First-principles data

α-quartz germanium dioxide (P3121, no. 152), O vacancy adjacent to an O vacancy, charge +1, spin 1/2, about C1 symmetry, nucleus: Ge with 2 O at 1.78 Å and 1 Ge at 2.56 Å, with the most spin | r²SCAN on HSE06 geometries (remark: this charge is never the stable one) | ⁷³Ge quadrupolar coupling constant 31.1 MHz | spin density integrated over the atom's Voronoi cell 0.483 electrons